Calculated properties

Q: What does PBEsol give for Hf4In2BN(10-10) surface (P-3m1) (8.6 Å film)?
A: The density of electronic states g(E) within roughly 0.2 eV on either side of the Fermi level is 0.582 states/eV per atom.